DFT results

According to DFT (r2SCAN), In3Ga4PAs6 (P1) has a lattice constant a of 4.117 angstrom, a cell length b of 9.225 angstrom and a cell parameter along the c axis of 10.08 angstrom.